DFT results

## gaseous Mo(O)HF2
PBE0-D3(BJ) results
dipole moment: 0.33 D
highest occupied molecular orbital (HOMO) energy: -7.59 eV
theoretical E_gap (HOMO-LUMO): 4.29 eV
ZPE: 36.8 kJ mol⁻¹
absolute entropy at 298 K (standard state): 321 J/(mol K)
ω of the strongest IR band (harmonic): 683 cm⁻¹

## gaseous SiH3(CH2Ph)
PBE0-D3(BJ) results
dipole moment: 0.57 D
highest occupied molecular orbital (HOMO) energy: -6.84 eV
theoretical E_gap (HOMO-LUMO): 6.52 eV
ZPE: 376.8 kJ mol⁻¹
absolute entropy at 298 K (standard state): 369 J/(mol K)
ω of the strongest IR band (harmonic): 920 cm⁻¹

## gaseous Cu(vtms)Cl, vtms: vinyltrimethylsilane, SiC5H12
ωB97X-D3(BJ) results
dipole moment: 6.47 D

## gaseous MoCl4(PMe3)2
PBE0-D3(BJ) results
dipole moment: 0.33 D
highest occupied molecular orbital (HOMO) energy: -6.43 eV
theoretical E_gap (HOMO-LUMO): 2.91 eV
ZPE: 616.1 kJ mol⁻¹
absolute entropy at 298 K (standard state): 678 J/(mol K)
ω of the strongest IR band (harmonic): 971 cm⁻¹